Calculated properties

| Compound | Functional | Formation enthalpy [eV/atom] |
|---|---|---|
| rhombohedral double perovskite TaBiBa2O6 | r2SCAN+rVV10 | -2.84 |